Crystal	Case	Theory	Remark	Surface energy per unit area (mean of both faces, relative to the crystal and free HCl and H2O at 0 K) [J m-2]	ΔE vs. bulk m-phase (P21/c) and free HCl and H2O at 0 K [meV per cation]
unsupported 6-cation-layer Hf0.5Zr0.5O2 (001) slab cleaved from the tetragonal P42/nmc phase	indexed using lattice parameters 3.6, 3.6 and 5.2 Å, Hf planes alternating with Zr planes, 1 exchange(s) of type O → 2 Cl per 26 Å² on each of the two surfaces	LDA on r2SCAN+rVV10 geometries	not checked against measurements; it may have no barrier to the lower form; only metastable	1.1	386.4